{"formula": "Cl6GeTlTm", "sg": "P312", "xc": "r2SCAN+rVV10 shifted to the HSE06 gap", "n⊥c (λ = 589 nm)": 1.99, "refractive index nc at 589 nm": 1.95}
{"formula": "AlIn2Se6Y", "sg": "C2/c", "xc": "r2SCAN+rVV10 shifted to the HSE06 gap", "refractive index (589 nm, 17° from c)": 2.73, "refractive index n at 38° from [100] (λ = 589 nm)": 2.86, "nb(589 nm)": 2.88}
{"formula": "Hf2N2O", "sg": "P1", "xc": "r2SCAN shifted to the HSE06 gap", "refractive index (589 nm, 31° from c)": 2.58, "n(589 nm) at 27° from the b axis": 2.59, "n(589 nm) at 64° from the b axis": 2.62}
{"formula": "Bi2O6Sr", "sg": "P63/mcm", "xc": "r2SCAN shifted to the HSE06 gap", "n⊥c (λ = 589 nm)": 2.10, "refractive index nc at 589 nm": 2.04}
{"formula": "KTe6Tl3U2", "sg": "C2/m", "xc": "r2SCAN+rVV10 shifted to the HSE06 gap", "nb(589 nm)": 2.19, "refractive index (589 nm, 9° from c)": 3.19, "refractive index n for 589 nm light polarised nearly normal to the b–c plane": 3.65}
{"formula": "C19H14N2O4", "sg": "P-1", "xc": "r2SCAN+rVV10 shifted to the HSE06 gap", "refractive index (589 nm, 43° from c)": 1.56, "refractive index n at 44° from [100] (λ = 589 nm)": 2.12, "refractive index (589 nm, 47° from c)": 3.24}
{"formula": "F3Xe", "sg": "P21/c", "xc": "r2SCAN+rVV10 shifted to the HSE06 gap", "nb(589 nm)": 1.69, "refractive index (589 nm, 43° from c)": 1.77, "refractive index n at 45° from [100] (λ = 589 nm)": 1.86}
{"formula": "Cs3O2S2V", "sg": "Imm2", "xc": "r2SCAN+rVV10 shifted to the HSE06 gap", "index of refraction for a-polarized light (589 nm)": 1.89, "nb(589 nm)": 2.07, "refractive index nc at 589 nm": 1.96}
{"formula": "Ba2LaNbO6", "sg": "R-3", "xc": "r2SCAN shifted to the HSE06 gap", "n⊥c (λ = 589 nm)": 2.12, "refractive index nc at 589 nm": 2.09}
{"formula": "K6OPo2", "sg": "P-3m1", "xc": "r2SCAN shifted to the HSE06 gap with spin–orbit coupling", "n⊥c (λ = 589 nm)": 2.31, "refractive index nc at 589 nm": 2.34}
{"formula": "BiBr6Li2Tl", "sg": "R-3", "xc": "r2SCAN shifted to the HSE06 gap with spin–orbit coupling", "n⊥c (λ = 589 nm)": 2.28, "refractive index nc at 589 nm": 2.30}
{"formula": "C27H26O5S", "sg": "P1", "xc": "r2SCAN+rVV10 shifted to the HSE06 gap", "refractive index n at 27° from [100] (λ = 589 nm)": 1.70, "n(589 nm) at 20° from the b axis": 1.79, "refractive index (589 nm, 43° from c)": 1.85}
{"formula": "BaF12V2", "sg": "C2", "xc": "r2SCAN+rVV10 shifted to the HSE06 gap", "refractive index at 589 nm for light polarized nearly perpendicular to the ab plane": 1.72, "refractive index n at 6° from [100] (λ = 589 nm)": 1.74, "nb(589 nm)": 1.74}
{"formula": "Cl6Fr3Np", "sg": "C2/m", "xc": "r2SCAN+rVV10 shifted to the HSE06 gap", "refractive index n at 19° from [100] (λ = 589 nm)": 1.65, "nb(589 nm)": 1.65, "refractive index (589 nm, 10° from c)": 1.69}
{"formula": "Mn2O16P5", "sg": "P2/c", "xc": "r2SCAN+U shifted to the HSE06 gap", "refractive index at 589 nm": 1.70, "double refraction at long wavelengths": 4.061, "birefringence Δn at 589 nm": 0.495, "direct absorption edge (α = 1 μm⁻¹) [eV]": 0.29, "computed E_onset − Eg [eV]": 0.00, "direct absorption edge (α = 10 μm⁻¹) [eV]": 0.38}
{"formula": "BrF6K3Se", "sg": "P4/mbm", "xc": "r2SCAN shifted to the HSE06 gap", "n⊥c (λ = 589 nm)": 1.61, "refractive index nc at 589 nm": 1.63}
{"formula": "sodium monouranate", "sg": "Pbam", "xc": "r2SCAN shifted to the HSE06 gap", "index of refraction for a-polarized light (589 nm)": 1.80, "nb(589 nm)": 1.93, "refractive index nc at 589 nm": 2.03}
{"formula": "ClI2Y2", "sg": "C2/m", "xc": "r2SCAN+rVV10 shifted to the HSE06 gap", "nb(589 nm)": 1.98, "index of refraction for 589 nm light polarized perpendicular to the bc-plane": 2.11, "refractive index nc at 589 nm": 2.68}
{"formula": "ZrO2", "sg": "C2/m", "measured": "ZrO2 (phase not stated): refractive index = 2.13", "xc": "r2SCAN shifted to the HSE06 gap", "index of refraction for 589 nm light polarized perpendicular to the bc-plane": 1.92, "refractive index nc at 589 nm": 1.98, "nb(589 nm)": 2.00}
{"formula": "BiBrCsF3", "sg": "C2/m", "xc": "r2SCAN shifted to the HSE06 gap with spin–orbit coupling", "refractive index n at 19° from [100] (λ = 589 nm)": 1.80, "nb(589 nm)": 1.80, "refractive index (589 nm, 28° from c)": 1.92}
{"formula": "Al2K2O7Sb2", "sg": "P-3m1", "xc": "r2SCAN shifted to the HSE06 gap", "n⊥c (λ = 589 nm)": 1.83, "refractive index nc at 589 nm": 1.75}
{"formula": "Na2Fe(CO3)(SO4)", "sg": "P21/m", "xc": "r2SCAN+U shifted to the HSE06 gap", "nb(589 nm)": 1.54, "refractive index n at 13° from [100] (λ = 589 nm)": 1.59, "refractive index (589 nm, 12° from c)": 1.63}
{"formula": "Cl6K2LiMo", "sg": "R-3m", "xc": "r2SCAN+U+rVV10 shifted to the HSE06 gap", "n⊥c (λ = 589 nm)": 1.85, "refractive index nc at 589 nm": 1.86}
{"formula": "In2Se4Te", "sg": "I4/m", "xc": "r2SCAN+rVV10 shifted to the HSE06 gap", "n⊥c (λ = 589 nm)": 4.04, "refractive index nc at 589 nm": 2.97}
{"formula": "As4GaNa3Sr3", "sg": "P63mc", "xc": "r2SCAN+rVV10 shifted to the HSE06 gap", "n⊥c (λ = 589 nm)": 3.18, "refractive index nc at 589 nm": 3.14}
{"formula": "Fr2P3", "sg": "Fmmm", "xc": "r2SCAN+rVV10 shifted to the HSE06 gap", "index of refraction for a-polarized light (589 nm)": 3.51, "nb(589 nm)": 2.33, "refractive index nc at 589 nm": 4.42}
{"formula": "Mg2O3Sr", "sg": "Immm", "xc": "r2SCAN shifted to the HSE06 gap", "index of refraction for a-polarized light (589 nm)": 1.81, "nb(589 nm)": 1.76, "refractive index nc at 589 nm": 1.80}
{"formula": "AgPmSrTe3", "sg": "P21/m", "xc": "r2SCAN+rVV10 shifted to the HSE06 gap", "refractive index (589 nm, 19° from c)": 3.17, "refractive index n at 33° from [100] (λ = 589 nm)": 3.25, "nb(589 nm)": 3.37}
{"formula": "Na5Cr3F14", "sg": "P21/c", "xc": "r2SCAN+U shifted to the HSE06 gap", "index of refraction for a-polarized light (589 nm)": 1.46, "nb(589 nm)": 1.46, "index of refraction at 589 nm for light polarized perpendicular to the ab-plane": 1.47}
{"formula": "K2Mg2TeO6", "sg": "C2/m", "xc": "r2SCAN shifted to the HSE06 gap", "index of refraction at 589 nm for light polarized perpendicular to the ab-plane": 1.68, "index of refraction for a-polarized light (589 nm)": 1.71, "nb(589 nm)": 1.71}
{"formula": "lead zirconate", "sg": "Amm2", "measured": "PbZrO3 (Pbam): refractive index = 2.16 (at 589 nm, least principal value)", "xc": "r2SCAN shifted to the HSE06 gap", "index of refraction for a-polarized light (589 nm)": 2.39, "nb(589 nm)": 2.38, "refractive index nc at 589 nm": 2.34}
{"formula": "Cr2Na2S6U", "sg": "C2/m", "xc": "r2SCAN shifted to the HSE06 gap", "index of refraction at 589 nm for light polarized perpendicular to the ab-plane": 2.28, "nb(589 nm)": 2.75, "index of refraction for a-polarized light (589 nm)": 2.93}